Calculated properties

At the r²SCAN level, potassium impurity at the CSL Σ9 (221)[1$\bar{1}$0] symmetric tilt boundary in fcc gold (on an Au site at a distance of 0.6 Å from the grain boundary plane, 1 solute atom per 0.77 nm² of boundary) (remark: this method missed its lab check) shows an E$_{seg}$ relative to a substitutional site in bulk Au (negative if bound) of -0.13 eV.